Calculated properties

Task: estimate the DFT-r2SCAN result for P replacing Al at the coincidence-site interface joining the (110) face of NiAl to the N-terminated (000-1) face of wurtzite AlN (substitutional on Al (3.0 Å from the interface plane, one solute per 0.93 nm²), 8:11 commensurate cells, misorientation 12.4°, AlN strains 3.7% and -2.7%) (remark: not checked against measurements; an idealized interface, with no sites tried inside the AlN).
Answer: bulk-to-segregation-site energy difference for the solute, substitutional in bulk NiAl as reference (negative = exothermic segregation) -0.97 eV